Simulation summary

10 µm thick 3C-C layer with a doping concentration of 2 × 10¹⁵ cm⁻³
functional: PBEsol
formation energy relative to the binaries: 0.0 meV atom⁻¹

0.65 µm of Ga4As3Sb, doped to 1e15 cm⁻³
functional: PBEsol
formation energy relative to the binaries: 25.4 meV atom⁻¹

GaInSb2 at +1.1% strain
functional: PBEsol
formation energy relative to the binaries: 15.6 meV atom⁻¹

GaInAs2 at +2% strain
functional: PBEsol
formation energy relative to the binaries: 20.0 meV atom⁻¹